First-principles data

At the vdW-DF-C09 level, the (010) surface of BaMg5Pt2 (space group Immm) (8.2 Å film) (remark: doubtful) shows a DOS near EF (about ±0.2 eV) of 0.505 states/eV per atom.
According to HSE, a neutral Mg vacancy (next to 3 Au, 1 Mg and 12 Zn) in Mg3AuZn8 (space group Cm) (36-atom cell, from the pure elements) (remark: doubtful: it includes the strain energy of another functional's geometry) has an E_form of 1.11 eV.